Calculated properties

compound	case	method	remark	reaction barrier measured from the adsorbed initial state [eV]	TS energy relative to isolated reactants [eV]	E_a,rev [eV]
α-cristobalite SiO2(101) with 4.9 NH2 per nm²	etch step (*O)3Si(NH2) + H2O(g) → (*O)2Si(NH2)(OH) + *OH (H2O breaking the Si-O back bond), 1.63 nm² cell	r2SCAN+rVV10	this method missed its lab check on barriers; the surface is metastable, as it has a lower form	1.67	1.12	1.27